Q: What does binary-encounter-Bethe (BEB) theory on G0W0 levels//ωB97X-D3(BJ) give for gaseous ZnMe(hmds) (name: (bis(trimethylsilyl)amido)(methyl)zinc) (remark: not checked against measurements)?
A: The electron-impact TICS at 70 eV is 34.2 Å², the electron-impact TICS at 100 eV is 33.1 Å², the electron-impact TICS at 200 eV is 26.4 Å², the electron-impact TICS at 500 eV is 15.7 Å² and the electron-impact TICS at 1000 eV is 9.59 Å².

Q: What does binary-encounter-Bethe (BEB) theory on Hartree-Fock orbitals with an ωB97M-V threshold give for gaseous AlMe2(NC4H8) (name: dimethyl(pyrrolidino)aluminium) (remark: not checked against measurements)?
A: The electron-impact TICS at 70 eV is 21.1 Å², the electron-impact TICS at 100 eV is 20.4 Å², the electron-impact TICS at 200 eV is 16.0 Å², the electron-impact TICS at 500 eV is 9.32 Å² and the electron-impact TICS at 1000 eV is 5.62 Å².